Computed values

According to r2SCAN meta-GGA, In₄AlAs₂Sb₃ [Imm2] has a polycrystalline shear wave velocity of 2.228 km s⁻¹ and a Debye temperature derived from elastic moduli of 234.8 K.
At the r2SCAN meta-GGA level, Hf₃Pd₄Si₄ [Immm] shows a bulk modulus of 181 GPa.